Computed values

[r2SCAN meta-GGA] Sr₃DyRhO₆ (space group R3̄c): root-mean-square displacement of Sr along one axis at 298 K = 0.074 angstrom, root-mean-square displacement of Dy along one axis at 298 K = 0.062 angstrom, root-mean-square displacement of Rh along one axis at 298 K = 0.055 angstrom, root-mean-square displacement of O along one axis at 298 K = 0.081 angstrom
[r2SCAN meta-GGA] ordered Mg₀.₂₅Cd₀.₇₅O (space group P4̄3m): root-mean-square displacement of Mg along one axis at 298 K = 0.102 angstrom, root-mean-square displacement of Cd along one axis at 298 K = 0.114 angstrom, root-mean-square displacement of O along one axis at 298 K = 0.109 angstrom
[r2SCAN meta-GGA] MgNH (space group P6/m): root-mean-square displacement of Mg along one axis at 298 K = 0.103 angstrom, root-mean-square displacement of N along one axis at 298 K = 0.100 angstrom, root-mean-square displacement of H along one axis at 298 K = 0.212 angstrom
[r2SCAN meta-GGA] VMn (space group Pm-3m): root-mean-square displacement of V along one axis at 298 K = 0.061 angstrom, root-mean-square displacement of Mn along one axis at 298 K = 0.065 angstrom
[r2SCAN+rVV10] KZnSb (space group P63/mmc): root-mean-square displacement of K along one axis at 298 K = 0.144 angstrom, root-mean-square displacement of Zn along one axis at 298 K = 0.119 angstrom, root-mean-square displacement of Sb along one axis at 298 K = 0.119 angstrom
[r2SCAN meta-GGA] SrNiC₂ (space group Amm2): root-mean-square displacement of Sr along one axis at 298 K = 0.076 angstrom, root-mean-square displacement of Ni along one axis at 298 K = 0.070 angstrom, root-mean-square displacement of C along one axis at 298 K = 0.078 angstrom
[r2SCAN meta-GGA] β-brass (CuZn) (space group Pm-3m): root-mean-square displacement of Cu along one axis at 298 K = 0.110 angstrom, root-mean-square displacement of Zn along one axis at 298 K = 0.102 angstrom
[r2SCAN+rVV10] Cu₂HgGeTeSe₃ (space group Cm): root-mean-square displacement of Cu along one axis at 298 K = 0.141 angstrom, root-mean-square displacement of Hg along one axis at 298 K = 0.159 angstrom, root-mean-square displacement of Ge along one axis at 298 K = 0.103 angstrom, root-mean-square displacement of Te along one axis at 298 K = 0.113 angstrom, root-mean-square displacement of Se along one axis at 298 K = 0.113 angstrom